Q: What does r2SCAN molecular dynamics give for the recoil ejection of Br from the surface of (111) surface of copper, initially bare, with 6.1 bromine atoms added per square nanometer (outermost Br atom with 3 Br-Cu bonds to the surface, recoil along the outward surface normal, 0.66 nm² cell, 0 K) (remark: this method missed its lab check on differences between elements' cohesive energies; from the kinematics of one elastic head-on hit from behind, so not a sputtering threshold)?
A: The minimum He ion energy needed to transfer the threshold recoil energy is 19.0 eV, the minimum Ne ion energy needed to transfer the threshold recoil energy is 5.37 eV, the minimum Ar ion energy needed to transfer the threshold recoil energy is 3.89 eV, the minimum Kr ion energy needed to transfer the threshold recoil energy is 3.46 eV, the minimum Xe ion energy needed to transfer the threshold recoil energy is 3.67 eV and the threshold incident electron energy E<sub>th</sub> for knock-on ejection is 113 keV.